r2SCAN+rVV10 run on Mo(110) whose terrace holds 0.9 I atoms per nm², etch step *MoI + *I → MoI2(g) (the Mo is an adatom, and takes I from the terrace), cell area 1.12 nm² finished: interatomic Mo-I distance in the activated complex (bond made by the reaction) = 3.15 Å, lower bound on the imaginary frequency of the transition state = 56 cm^-1